Simulation summary

[PBEsol on HSE06 geometries] HfO₂ (Pca2₁), Al–vacancy defect pair (Al_Hf–V_O), charge 0, spin 1/2, on the O site with 4 Hf at a mean 2.18 Å, about C1 symmetry, nucleus: Hf with 6 O at 2.03 to 2.22 Å, 3.5 Å from the atom with the most spin (remark: the electron may be partly the host's own): net spin within the atom's Voronoi cell = 0.205 electrons